regular arsenic-arsenic bond near the interface of Al2O3 with the arsenic-terminated (001) face of In0.5Ga0.5As, 1.2 Å into the In0.5Ga0.5As from interface 1, the upper As-terminated (001) face of In0.5Ga0.5As against Al2O3, total charge 0, reaction: among the atoms of As-As + HF, a step that breaks As-As, Al-O and F-H and forms As-As, As-H, Al-F and Al-F | r²SCAN+rVV10 (remark: one path at one site in one model; an end point may not be fully relaxed; not checked against measurements) | relative energy of the final state (zero: separated neutral site and HF gas molecule): -1.86 eV